DFT results

Task: estimate the r²SCAN + Landauer transport result for the Σ7 (321)[-111] symmetric tilt grain boundary in rock-salt ZrN (remark: this method missed its lab check on pure metals' clean boundaries; may not be converged).
Answer: area-normalized resistance 1.16 fΩ m², average electron reflection coefficient 56.9 % and areal Landauer conductance 0.4899 ×10¹⁵ S/m²

Q: What does RPBE give for Bi at the coincidence interface of Cu(111) with O-terminated α-Al2O3(0001) (one solute atom per 0.72 nm², matched at 13:4 surface cells, rotated by 13.9°, Al2O3 strained by -4.2% and -4.2%) (remark: the same calculation in r2SCAN missed its lab check; an idealized interface, with no sites tried inside the Al2O3; the host has moments that may be an artifact; the fracture surfaces are metastable; the conductor would break within itself first; the bare oxygen-rich face may have a lower form)?
A: The change in ideal work of separation per segregant atom, Rice-Wang thermodynamic model, segregant on the Cu fracture surface (negative if embrittling) is -0.86 eV.

Task: estimate the r²SCAN+rVV10 result for the etch step (*Ge)(*GeCl)(*Si)SiCl + Cl2(g) → (*Ge)(*GeCl)SiCl2 + *SiCl (Cl2 breaking the Si-Si back bond) on Si0.5Ge0.5(100)-(2×1), with one Cl on each dimer atom (1.22 nm² cell) (remark: not checked against measurements; one random arrangement of the alloy).
Answer: E_ads before reaction (negative = bound) -0.21 eV and reaction energy from the separated reactants to the product -1.87 eV

Q: What does LAK on r²SCAN geometries give for GaAs (F-43m) with Zn on 6.25% of the Ga sites (1.4×10²¹ cm⁻³) (periodic array of neutral dopants, at the undoped r2SCAN lattice, no spin-orbit coupling) (remark: the same calculation in HSE06 missed its lab check)?
A: The theoretical Eg(doped) − Eg(undoped), taken between host-like band edges is -0.020 eV.

Task: estimate the B2GP-PLYP-D3(BJ)//ωB97X-D3(BJ) result for the gas-phase DEA reaction NClBr + e⁻ → NCl + Br⁻ (remark: not checked against measurements).
Answer: thermochemical threshold Eth(0 K) -1.87 eV

Q: What does HSE06 ΔSCF give for an O atom (bonded to 2 Si at 1.60 to 1.67 Å with an angle of 148°; 3.4 Å from the defect's centre; 1.6 Å into the amorphous SiO2 from the interface at the C face (000-1) of 4H-SiC) at interstitial C (charge -1; spin moment 1 μB; 0.4 Å into the amorphous SiO2 from the interface at the C face (000-1) of 4H-SiC) in a stack of SiO2 on the polar planes of SiC (4H polytype, model 3) (remark: atoms' shifts narrowly missed their lab check; one small model of the interface; the mean of any spin-split line; a lower structure may be missing)?
A: The O 1s core-electron binding energy shift (ΔCEBE), zeroed at the interior average of the amorphous SiO2 film without the defect is -1.91 eV.

Task: estimate the RPBE//rev-vdW-DF2 result for CHCHCCHO on the (111) surface of copper (remark: the same calculation in rev-vdW-DF2 missed its lab check).
Answer: reaction energy to form it from the gases CH4, H2O and H2 7.64 eV

Q: What does r²SCAN with semicore states give for an O atom (bonded to 1 In, 2 Ga and 1 Zn at 1.87 to 2.24 Å) in a-InGaZnO4 model prepared by cooling at 3 K/ps (quenched structure 8, no defects) (remark: such values missed their lab check; a learned potential made the glass)?
A: The ¹⁷O C_Q is -2.06 MHz.

Task: estimate the transition-state theory on RPBE//r²SCAN+rVV10 result for the reaction SbH3(g) → SbH2* + H* (dissociative adsorption) at two bonded surface atoms (bare Si and bare Si) on otherwise H-covered Si(110) (1.25 nm² cell) (remark: r2SCAN+rVV10 missed its lab check on barriers).
Answer: log₁₀ of the rate of crossing the barrier from the gas, per free site, in s⁻¹, at p = 1 Torr and T = 400 °C 0.5, log₁₀ of the rate of crossing the barrier from the gas, per free site, in s⁻¹, at p = 1 Torr and T = 600 °C 0.9, log₁₀ of the rate of crossing the barrier from the gas, per free site, in s⁻¹, at p = 1 Torr and T = 800 °C 1.1 and log₁₀ of the rate of crossing the barrier from the gas, per free site, in s⁻¹, at p = 1 Torr and T = 1000 °C 1.3

Q: What does rev-vdW-DF2 give for Co(NO) adsorbed on the Co/Si termination of CoSi2(110)?
A: The shortest interfacial Co–Si bond, adsorbate Co to surface Si is 2.35 Å, the nearest-neighbor distance from adsorbate Co to surface Co is 2.61 Å, the shortest interfacial N–Si bond, adsorbate N to surface Si is 1.79 Å, the shortest interfacial O–Si bond, adsorbate O to surface Si is 1.70 Å, the Co–N bond distance in the adsorbate is 1.90 Å and the N–O bond distance in the adsorbate is 1.48 Å.

Task: estimate the r²SCAN result for an O atom (bonded to 4 Zn; 3.30 Å from the defect) at an O vacancy (charge 0; the missing O was bonded to 4 Zn; nearest metals Zn at 1.5 Å, Zn at 1.6 Å, Zn at 2.3 Å, Zn at 2.4 Å and Zn at 3.6 Å) in gallium zinc oxide (amorphous, 1 Ga per 5 Zn) (remark: not checked against measurements; a learned potential made the glass; with the core hole its sign may differ).
Answer: ΔEB(O 1s, initial state) with respect to the pristine-film O average 0.10 eV and defect-induced initial-state shift in the O 1s binding energy of the same atom 0.00 eV

Q: What does PBEsol ΔSCF on r²SCAN geometries give for interstitial Ru in monoclinic HfO2 in P21/c (charge 0, atom: Hf with 7 O at 2.13 to 2.26 Å and 1 Ru at 2.46 Å, 2.5 Å from the defect) (remark: such values missed their lab check, which had only other elements; the frozen core may make Hf's shifts 10 to 20% too large; less sure, as charge may have moved towards the hole)?
A: The Hf 4f BE shift vs. pristine crystal is -0.62 eV.

Task: estimate the r²SCAN result for a hydrogen interstitial in GaN (charge state +1) (remark: rough, as an atom is too loosely held to be harmonic).
Answer: on-site spring constant k_min of hydrogen in the most compliant direction 1.2 eV/Å², H self-force constant in the principal direction of intermediate stiffness 1.2 eV/Å² and on-site spring constant k_max of hydrogen in the direction of greatest stiffness 44.9 eV/Å²

Q: What does LDA give for rutile TiO2 ((110) film clamped to the lattice of SnO2, space group Ima2, the ideal rutile cell's axes a ≤ b, single domain at 0 K and fixed strain) (remark: the same calculation in r2SCAN+rVV10 missed its lab check; the cell is polar, so this may be a frozen ferroelectric's response; undoped rutile TiO2 comes out much too soft)?
A: The isotropic average of the static dielectric tensor is 71.0, the static dielectric constant εs normal to the film plane is 39.2, the static dielectric constant along a is 75.6, the total (electronic + ionic) dielectric constant along b is 75.6 and the static dielectric tensor component εcc is 61.8.

Task: estimate the ωB97M-V/SMD//B3LYP-D4 result for the first transition state in the aqueous cleavage of the Si-F bond of Si(SiH3)3-F (a cluster model of silicon after a halogen's etch) by water (helped by F⁻) (3 further explicit waters, etchant at 1 mol/L, associative path; at this point: Si-O forms and 2 H transfers).
Answer: bond order (Wiberg) of the Si–F linkage to the departing fragment 0.34, partial charge on the central Si from IAO population analysis 0.60 e, q_IAO(leaving F) -0.70 e and Wiberg bond order (WBO) of the forming silicon–oxygen bond 0.47

Task: estimate the r²SCAN with semicore states result for an O atom (bonded to 2 In and 1 Ga at 1.85 to 2.10 Å) in indium gallium oxide (amorphous, 2 In per 1 Ga) (quenched structure 1, no defects) (remark: such values missed their lab check; a learned potential made the glass).
Answer: ¹⁷O C_Q 5.42 MHz

Task: estimate the LAK on r²SCAN geometries result for an O atom (bonded to 2 Ga and 1 Zn at 1.81 to 2.01 Å) in amorphous In-Ga-Zn-O (In:Ga:Zn = 2:1:2) (quenched structure 1, no defects) (remark: such values missed their lab check; a learned potential made the glass).
Answer: ¹⁷O C_Q -4.51 MHz

Task: estimate the PBE0-D3(BJ)//ωB97X-D3(BJ) result for the product-side complex on the gas-phase ligand-exchange pathway from IrF6 + TiCl4 to IrClF5 + TiCl3F (on the quartet potential energy surface) (remark: not checked against measurements; strong spin-orbit coupling is left out).
Answer: ΔH(298 K) relative to separated reactants -65.0 kJ/mol

Task: estimate the LDA result for In- and Nb-codoped o-Hf0.5Zr0.5O2 (Pca2₁), In at 12.5% and Nb at 12.5% of the cation sublattice (cell and ions relaxed to zero stress, single Hf12Zr12In4Nb4O64 SQS cell) (remark: not checked against measurements).
Answer: arithmetic mean of the Voigt and Reuss bulk moduli 211 GPa and shear modulus (Voigt–Reuss–Hill average) 106 GPa

Q: What does scalar-relativistic PBE0 give for an isolated neutral S–K atom pair (lowest state found, referenced to the free atoms) (remark: not checked against measurements)?
A: The interatomic potential at 1 Å is 83.21 eV, the interatomic potential at 1.1 Å is 53.05 eV, the interatomic potential at 1.2 Å is 34.36 eV, the interatomic potential at 1.3 Å is 22.80 eV, the interatomic potential at 1.4 Å is 15.59 eV and the interatomic potential at 1.5 Å is 10.68 eV.

Q: What does RPBE//r²SCAN+rVV10 give for the reaction HF(g) → HF(surface, split or whole) on initially bare α-quartz SiO2(0001), closed by siloxane bridges, after adsorbing 1.4 HF per nm² (1.44 nm² cell) (remark: not checked against measurements; a rebuilt layer, which a real surface needn't reach)?
A: The mean energy change of the reaction on going from zero to this coverage is -1.17 eV and the ΔEr averaged over the coverage interval starting at 0.7 nm⁻² and ending at this coverage is -1.15 eV.

Task: estimate the PBEsol result for wurtzite AlN with Sc on 33.3% of the cation sites ((0001) film at +2% biaxial strain, one quasi-random Al32Sc16N48 cell, lowest unconstrained path found for polarization reversal in 48 formula units) (remark: not checked against measurements).
Answer: energy barrier to polarisation reversal, ΔEb 48.8 meV per formula unit

Task: estimate the rev-vdW-DF2//r²SCAN+rVV10 result for the reaction O-H* + Ru(EtCp)2 → O-Ru(EtCp)* + EtCpH (Ru(EtCp)2 = bis(ethylcyclopentadienyl)ruthenium) at a full inhibitor layer of aniline (bound by aniline + OH* → C6H6N* + H2O; 3.6 per nm²) on wurtzite CoO(0001) with 5.7 bridging OH per nm² (a model of native cobalt oxide) (1.40 nm² supercell) (remark: not checked against measurements; other bonds change too; this method nearly closes the oxide's gap).
Answer: reaction energy with the products still adsorbed, referenced to the separated reactants 1.16 eV and reaction energy from the separated reactants to the separated products 1.17 eV

Q: What does ωB97M-V/SMD//B3LYP-D4 give for the aqueous oxidation of the Si-C bond of Si(OSiH3)3-CH3 (a cluster model of a low-k organosilicate) by H2O2 (3 further explicit waters, etchant at 1 mol/L, multistep oxidation) (remark: this method missed its lab check; probably too high, as this functional overestimates saddles with a long O-O bond)?
A: The Gibbs energy of the second transition state relative to the separated reactants (C-O forms, Si-C breaks and O-O breaks, 25 °C) is 177.3 kJ/mol.